1. clean Ru(0001), surface Ru atom (bonded to 9 Ru, and to Al of the adsorbate; level with the adsorbate-free surface's top heavy atom; one of 2 alike) beside reacted AlCl3 (split into AlCl2 (on Ru) and Cl (on Ru)), 0.99 nm⁻² coverage: r2SCAN+rVV10 (remark: other products may be lower) shortest bond length Ru-Ru 2.57 Å, longest bond length Ru-Ru 2.76 Å, bond length Ru-Al (to the adsorbate) 2.55 Å